formula; symmetry; functional; result
Pd₈Au₂S; P1̄, #2; r2SCAN meta-GGA; "electron occupation of the 4d subshell per palladium atom 9.3; DOS-weighted average of E − E_F over occupied Pd 4d states -2.53 eV; electron occupation of the 5d subshell per gold atom 9.7; DOS-weighted average of E − E_F over occupied Au 5d states -3.88 eV; electron occupation of the 3p subshell per sulfur atom 4.0; DOS-weighted average of E − E_F over occupied S 3p states -7.08 eV"
La₅Sn₂Sb₂; Cmce, #64; r²SCAN+rVV10; "electron occupation of the 5d subshell per lanthanum atom 2.1; DOS-weighted average of E − E_F over occupied La 5d states -1.95 eV; electron occupation of the 4f subshell per lanthanum atom 0.1; DOS-weighted average of E − E_F over occupied La 4f states -1.57 eV; electron occupation of the 5s subshell per tin atom 1.3; DOS-weighted average of E − E_F over occupied Sn 5s states -7.12 eV"
Pt₆B; Fddd, #70; r2SCAN meta-GGA; "electron occupation of the 5d subshell per platinum atom 8.9; DOS-weighted average of E − E_F over occupied Pt 5d states -3.31 eV; electron occupation of the 2p subshell per boron atom 2.4; DOS-weighted average of E − E_F over occupied B 2p states -5.87 eV"
C₁₀H₁₃BrN₂O₄; P2₁, #4; r²SCAN+rVV10; "electron occupation of the 2p subshell per nitrogen atom 2.8; DOS-weighted average of E − E_VBM over occupied N 2p states -7.72 eV; electron occupation of the 4p subshell per bromine atom 5.7; DOS-weighted average of E − E_VBM over occupied Br 4p states -0.37 eV"
La2Pt9Ga16; Immm; r2SCAN meta-GGA; "electron occupation of the 5d subshell per lanthanum atom 2.1; DOS-weighted average of E − E_F over occupied La 5d states -2.84 eV; electron occupation of the 4f subshell per lanthanum atom 0.2; DOS-weighted average of E − E_F over occupied La 4f states -1.88 eV; electron occupation of the 5d subshell per platinum atom 8.9; DOS-weighted average of E − E_F over occupied Pt 5d states -3.96 eV"
YNiPuO₆; P3̄1c, #163; r²SCAN+U; "electron occupation of the 4d subshell per yttrium atom 1.0; DOS-weighted average of E − E_VBM over occupied Y 4d states -2.98 eV; electron occupation of the 3d subshell per nickel atom 8.2; DOS-weighted average of E − E_VBM over occupied Ni 3d states -2.54 eV; electron occupation of the 6d subshell per plutonium atom 1.6; DOS-weighted average of E − E_VBM over occupied Pu 6d states -3.97 eV"
Nb₃Mo₄; R3̄, #148; r2SCAN meta-GGA; "electron occupation of the 4d subshell per niobium atom 4.2; DOS-weighted average of E − E_F over occupied Nb 4d states -2.20 eV; electron occupation of the 4d subshell per molybdenum atom 5.2; DOS-weighted average of E − E_F over occupied Mo 4d states -2.18 eV"
TiNbAuGa; Pmmm, #47; r2SCAN meta-GGA; "electron occupation of the 3d subshell per titanium atom 2.8; DOS-weighted average of E − E_F over occupied Ti 3d states -1.72 eV; electron occupation of the 4d subshell per niobium atom 4.5; DOS-weighted average of E − E_F over occupied Nb 4d states -1.95 eV; electron occupation of the 5d subshell per gold atom 9.5; DOS-weighted average of E − E_F over occupied Au 5d states -5.45 eV"
NiW₃(PO₄)₆; P1, #1; r²SCAN+U; "electron occupation of the 2p subshell per oxygen atom 5.0; DOS-weighted average of E − E_VBM over occupied O 2p states -4.75 eV"
Mn5NiRh4; P4/mmm; r2SCAN meta-GGA; "electron occupation of the 3d subshell per manganese atom 5.5; DOS-weighted average of E − E_F over occupied Mn 3d states -2.61 eV; electron occupation of the 3d subshell per nickel atom 8.8; DOS-weighted average of E − E_F over occupied Ni 3d states -2.53 eV; electron occupation of the 4d subshell per rhodium atom 8.4; DOS-weighted average of E − E_F over occupied Rh 4d states -2.58 eV"
Cs₂AgPbF₆; Fm3̄m, #225; r2SCAN meta-GGA; "electron occupation of the 6p subshell per lead atom 0.7; DOS-weighted average of E − E_F over occupied Pb 6p states -5.11 eV; electron occupation of the 2p subshell per fluorine atom 5.7; DOS-weighted average of E − E_F over occupied F 2p states -3.87 eV"
C₈H₆N₂O₃S; P2₁2₁2₁, #19; r²SCAN+rVV10; "electron occupation of the 2p subshell per nitrogen atom 2.7; DOS-weighted average of E − E_VBM over occupied N 2p states -4.50 eV; electron occupation of the 3p subshell per sulfur atom 2.7; DOS-weighted average of E − E_VBM over occupied S 3p states -4.73 eV"
C4H8B8N2; C2/c; r²SCAN+rVV10; "electron occupation of the 2p subshell per carbon atom 2.8; DOS-weighted average of E − E_VBM over occupied C 2p states -4.29 eV; electron occupation of the 1s subshell per hydrogen atom 0.9; DOS-weighted average of E − E_VBM over occupied H 1s states -2.38 eV; electron occupation of the 2p subshell per boron atom 2.1; DOS-weighted average of E − E_VBM over occupied B 2p states -2.47 eV"
Ni₁₂SnB₅; Immm, #71; r2SCAN meta-GGA; "electron occupation of the 2p subshell per boron atom 2.7; DOS-weighted average of E − E_F over occupied B 2p states -5.33 eV"
NbRuB; P6̄2m, #189; r2SCAN meta-GGA; "electron occupation of the 4d subshell per niobium atom 4.0; DOS-weighted average of E − E_F over occupied Nb 4d states -3.54 eV; electron occupation of the 4d subshell per ruthenium atom 7.1; DOS-weighted average of E − E_F over occupied Ru 4d states -3.73 eV; electron occupation of the 2p subshell per boron atom 2.5; DOS-weighted average of E − E_F over occupied B 2p states -4.09 eV"
La₄Ni₂C₅; Pmm2, #25; r2SCAN meta-GGA; "electron occupation of the 2p subshell per carbon atom 3.1; DOS-weighted average of E − E_F over occupied C 2p states -4.15 eV"